DFT results

Task: estimate the r2SCAN result for rhombohedral LiSbF6 (R-3).
Answer: density 3.96 g/cm³, energy above competing phases -151 meV/atom and cohesive energy 3.92 eV/atom